{"formula": "AgPtSr4", "sg": "P4/mmm", "case": "Cd atom occupying an Ag lattice site, 1-in-4 replacement", "xc": "EV93", "N(E) within ~0.4 eV of EF [states/eV per atom]": 0.749}